Simulation summary

NbIrSi (space group No. 11) by r2SCAN meta-GGA -> σ_abs/V for a small spherical nanoparticle in water at λ = 400–700 nm 11 μm²/μm³, σ_abs/V for a small spherical nanoparticle in water at λ = 700–1350 nm 3.0 μm²/μm³
SrBi2InO6 (space group No. 146) by r2SCAN meta-GGA -> elastic stiffness C15 5.8 GPa
VMo2Se2S4 (space group No. 156) by r2SCAN+rVV10 -> hole effective density of states (Nv) at room temperature 1.6e+19 cm^-3, VB1–VB2 splitting in the spin channel of the VBM 0.14 eV, splitting between the highest spin-up and highest spin-down valence states 0.05 eV
RaLaZnRuO6 (space group No. 8) by r2SCAN meta-GGA -> VB1–VB2 splitting in the spin channel of the VBM 0.01 eV